r²SCAN+U run on α-CoV2O6 [C2/m] (remark: without scattering by spins) finished: lattice thermal conductivity along the a axis at room temperature from the Boltzmann transport equation with r2SCAN+U = 4.03 W/m-K, r2SCAN+U phonon thermal conductivity in the b direction at room temperature from the Boltzmann transport equation = 6.78 W/m-K, c-axis lattice thermal conductivity at room temperature from the Boltzmann transport equation with r2SCAN+U = 3.94 W/m-K, largest eigenvalue of κ_lat (r2SCAN+U, phonon BTE, T = 300 K) = 6.78 W/m-K, κ_l,avg (300 K, isotopically pure, BTE, r²SCAN+U) = 4.69 W/m-K
r²SCAN+U run on orthorhombic GdFeO₃ (remark: without scattering by spins) finished: lattice thermal conductivity along the a axis at room temperature from the Boltzmann transport equation with r2SCAN+U = 5.31 W/m-K, r2SCAN+U phonon thermal conductivity in the b direction at room temperature from the Boltzmann transport equation = 5.73 W/m-K, c-axis lattice thermal conductivity at room temperature from the Boltzmann transport equation with r2SCAN+U = 5.97 W/m-K, largest eigenvalue of κ_lat (r2SCAN+U, phonon BTE, T = 300 K) = 5.97 W/m-K, κ_l,avg (300 K, isotopically pure, BTE, r²SCAN+U) = 5.73 W/m-K
r²SCAN+U run on CaCu(SeO₃)₂ [No. 15] (remark: without scattering by spins) finished: lattice thermal conductivity along the a axis at room temperature from the Boltzmann transport equation with r2SCAN+U = 2.50 W/m-K, r2SCAN+U phonon thermal conductivity in the b direction at room temperature from the Boltzmann transport equation = 4.66 W/m-K, c-axis lattice thermal conductivity at room temperature from the Boltzmann transport equation with r2SCAN+U = 3.20 W/m-K, largest eigenvalue of κ_lat (r2SCAN+U, phonon BTE, T = 300 K) = 4.66 W/m-K, κ_l,avg (300 K, isotopically pure, BTE, r²SCAN+U) = 3.48 W/m-K
r²SCAN+U run on Cd3CoFe8O16 [P-4m2] (remark: without scattering by spins) finished: lattice thermal conductivity along the a axis at room temperature from the Boltzmann transport equation with r2SCAN+U = 8.13 W/m-K, r2SCAN+U phonon thermal conductivity in the b direction at room temperature from the Boltzmann transport equation = 8.13 W/m-K, c-axis lattice thermal conductivity at room temperature from the Boltzmann transport equation with r2SCAN+U = 8.19 W/m-K, largest eigenvalue of κ_lat (r2SCAN+U, phonon BTE, T = 300 K) = 8.19 W/m-K, κ_l,avg (300 K, isotopically pure, BTE, r²SCAN+U) = 8.23 W/m-K
r²SCAN+U run on AlMoO4 [Cmmm] (remark: without scattering by spins) finished: lattice thermal conductivity along the a axis at room temperature from the Boltzmann transport equation with r2SCAN+U = 23.33 W/m-K, r2SCAN+U phonon thermal conductivity in the b direction at room temperature from the Boltzmann transport equation = 18.24 W/m-K, c-axis lattice thermal conductivity at room temperature from the Boltzmann transport equation with r2SCAN+U = 23.87 W/m-K, largest eigenvalue of κ_lat (r2SCAN+U, phonon BTE, T = 300 K) = 23.87 W/m-K, κ_l,avg (300 K, isotopically pure, BTE, r²SCAN+U) = 22.48 W/m-K
r²SCAN+U run on Fe₂P₂O₇ [No. 14] (remark: without scattering by spins) finished: lattice thermal conductivity along the a axis at room temperature from the Boltzmann transport equation with r2SCAN+U = 1.59 W/m-K, r2SCAN+U phonon thermal conductivity in the b direction at room temperature from the Boltzmann transport equation = 2.12 W/m-K, c-axis lattice thermal conductivity at room temperature from the Boltzmann transport equation with r2SCAN+U = 1.37 W/m-K, largest eigenvalue of κ_lat (r2SCAN+U, phonon BTE, T = 300 K) = 2.12 W/m-K, κ_l,avg (300 K, isotopically pure, BTE, r²SCAN+U) = 1.70 W/m-K
r²SCAN+U run on Li₄Ni₃Ti₃Sb₂O₁₆ [No. 8] (remark: without scattering by spins) finished: lattice thermal conductivity along the a axis at room temperature from the Boltzmann transport equation with r2SCAN+U = 3.83 W/m-K, r2SCAN+U phonon thermal conductivity in the b direction at room temperature from the Boltzmann transport equation = 5.49 W/m-K, c-axis lattice thermal conductivity at room temperature from the Boltzmann transport equation with r2SCAN+U = 4.71 W/m-K, largest eigenvalue of κ_lat (r2SCAN+U, phonon BTE, T = 300 K) = 5.49 W/m-K, κ_l,avg (300 K, isotopically pure, BTE, r²SCAN+U) = 4.69 W/m-K
r²SCAN+U run on SrCo₂(AsO₄)₂ [No. 2] (remark: without scattering by spins) finished: lattice thermal conductivity along the a axis at room temperature from the Boltzmann transport equation with r2SCAN+U = 1.57 W/m-K, r2SCAN+U phonon thermal conductivity in the b direction at room temperature from the Boltzmann transport equation = 1.20 W/m-K, c-axis lattice thermal conductivity at room temperature from the Boltzmann transport equation with r2SCAN+U = 1.35 W/m-K, largest eigenvalue of κ_lat (r2SCAN+U, phonon BTE, T = 300 K) = 1.62 W/m-K, κ_l,avg (300 K, isotopically pure, BTE, r²SCAN+U) = 1.34 W/m-K
r²SCAN+U run on infinite-layer SrCuO2 [P4/mmm] (remark: without scattering by spins) finished: lattice thermal conductivity along the a axis at room temperature from the Boltzmann transport equation with r2SCAN+U = 12.04 W/m-K, r2SCAN+U phonon thermal conductivity in the b direction at room temperature from the Boltzmann transport equation = 12.04 W/m-K, c-axis lattice thermal conductivity at room temperature from the Boltzmann transport equation with r2SCAN+U = 6.35 W/m-K, largest eigenvalue of κ_lat (r2SCAN+U, phonon BTE, T = 300 K) = 12.04 W/m-K, κ_l,avg (300 K, isotopically pure, BTE, r²SCAN+U) = 10.25 W/m-K
r²SCAN+U run on BiNiO₄ [No. 109] (remark: without scattering by spins) finished: lattice thermal conductivity along the a axis at room temperature from the Boltzmann transport equation with r2SCAN+U = 6.53 W/m-K, r2SCAN+U phonon thermal conductivity in the b direction at room temperature from the Boltzmann transport equation = 6.53 W/m-K, c-axis lattice thermal conductivity at room temperature from the Boltzmann transport equation with r2SCAN+U = 10.17 W/m-K, largest eigenvalue of κ_lat (r2SCAN+U, phonon BTE, T = 300 K) = 10.17 W/m-K, κ_l,avg (300 K, isotopically pure, BTE, r²SCAN+U) = 7.78 W/m-K
r²SCAN+U run on ZnFeSn₂O₆ [No. 1] (remark: without scattering by spins) finished: lattice thermal conductivity along the a axis at room temperature from the Boltzmann transport equation with r2SCAN+U = 7.22 W/m-K, r2SCAN+U phonon thermal conductivity in the b direction at room temperature from the Boltzmann transport equation = 7.03 W/m-K, c-axis lattice thermal conductivity at room temperature from the Boltzmann transport equation with r2SCAN+U = 6.26 W/m-K, largest eigenvalue of κ_lat (r2SCAN+U, phonon BTE, T = 300 K) = 7.43 W/m-K, κ_l,avg (300 K, isotopically pure, BTE, r²SCAN+U) = 6.67 W/m-K
r²SCAN+U+rVV10 run on Ni2(TeO3)Cl2 [P21/m] (remark: without scattering by spins) finished: lattice thermal conductivity along the a axis at room temperature from the Boltzmann transport equation with r2SCAN+U = 4.60 W/m-K, r2SCAN+U phonon thermal conductivity in the b direction at room temperature from the Boltzmann transport equation = 5.07 W/m-K, c-axis lattice thermal conductivity at room temperature from the Boltzmann transport equation with r2SCAN+U = 1.96 W/m-K, κ_l,avg (300 K, isotopically pure, BTE, r²SCAN+U) = 3.90 W/m-K, largest eigenvalue of κ_lat (r2SCAN+U, phonon BTE, T = 300 K) = 5.07 W/m-K
r²SCAN+U run on V₂SiO₅ [No. 70] (remark: without scattering by spins) finished: lattice thermal conductivity along the a axis at room temperature from the Boltzmann transport equation with r2SCAN+U = 16.96 W/m-K, r2SCAN+U phonon thermal conductivity in the b direction at room temperature from the Boltzmann transport equation = 15.78 W/m-K, c-axis lattice thermal conductivity at room temperature from the Boltzmann transport equation with r2SCAN+U = 6.87 W/m-K, largest eigenvalue of κ_lat (r2SCAN+U, phonon BTE, T = 300 K) = 16.96 W/m-K, κ_l,avg (300 K, isotopically pure, BTE, r²SCAN+U) = 13.22 W/m-K
r²SCAN+U run on ZnV₂O₄ [No. 88] (remark: without scattering by spins) finished: lattice thermal conductivity along the a axis at room temperature from the Boltzmann transport equation with r2SCAN+U = 26.21 W/m-K, r2SCAN+U phonon thermal conductivity in the b direction at room temperature from the Boltzmann transport equation = 26.21 W/m-K, c-axis lattice thermal conductivity at room temperature from the Boltzmann transport equation with r2SCAN+U = 28.07 W/m-K, largest eigenvalue of κ_lat (r2SCAN+U, phonon BTE, T = 300 K) = 28.07 W/m-K, κ_l,avg (300 K, isotopically pure, BTE, r²SCAN+U) = 27.28 W/m-K
r²SCAN+U run on BaMn2(PO4)2 [R-3] (remark: without scattering by spins) finished: lattice thermal conductivity along the a axis at room temperature from the Boltzmann transport equation with r2SCAN+U = 2.69 W/m-K, r2SCAN+U phonon thermal conductivity in the b direction at room temperature from the Boltzmann transport equation = 2.69 W/m-K, c-axis lattice thermal conductivity at room temperature from the Boltzmann transport equation with r2SCAN+U = 1.45 W/m-K, largest eigenvalue of κ_lat (r2SCAN+U, phonon BTE, T = 300 K) = 2.69 W/m-K, κ_l,avg (300 K, isotopically pure, BTE, r²SCAN+U) = 2.28 W/m-K
r²SCAN+U run on ordered Ba₀.₅Sr₀.₅Fe₂O₄ [No. 162] (remark: without scattering by spins) finished: lattice thermal conductivity along the a axis at room temperature from the Boltzmann transport equation with r2SCAN+U = 1.68 W/m-K, r2SCAN+U phonon thermal conductivity in the b direction at room temperature from the Boltzmann transport equation = 1.68 W/m-K, c-axis lattice thermal conductivity at room temperature from the Boltzmann transport equation with r2SCAN+U = 1.43 W/m-K, largest eigenvalue of κ_lat (r2SCAN+U, phonon BTE, T = 300 K) = 1.68 W/m-K, κ_l,avg (300 K, isotopically pure, BTE, r²SCAN+U) = 1.60 W/m-K